DFT results

When ordered KCl0.5Br0.5 (R-3m) ((0001) in-plane biaxial strain of -3%, no out-of-plane cell relaxation) is calculated with DFT (PBEsol), the theoretical electronic band gap is 4.66 eV.
We ran PET-MAD-S 1.6 (machine-learned potential) on TiSi2-type Al2Ru (-1% uniaxial deformation along [100]) (remark: without LO-TO splitting) and found that its highest optical phonon frequency at Γ is 470 cm^-1.
When ordered Mg0.625Zn0.375O (R3m) is calculated with DFT (PBEsol), the formation energy is -2.24 eV/atom.
When N3TaW2 (P-6m2) is calculated with SevenNet-0 (machine-learned potential), the cell volume per atom is 10.6 Å³ per atom.